{"compound": "gas-phase proton-transfer ligand exchange between WOF4 and (CH3)2NNH2 forming WO(CH3N(CH3)NH)F3 + HF", "method": "ωB97X-D3(BJ)", "H–F internuclear separation for the new bond in the second-listed product [angstrom]": 0.93, "MBO(H–F) for the new bond in the second product": 0.97}
{"compound": "transition state of the gas-phase protolysis MoO2F2 + HN(CH3)2 → MoO2(N(CH3)2)F + HF", "system": "on the singlet surface", "method": "ωB97X-D3(BJ)", "length of the developing hydrogen–fluorine bond [angstrom]": 1.04, "H–F Mayer bond order (forming bond)": 0.70}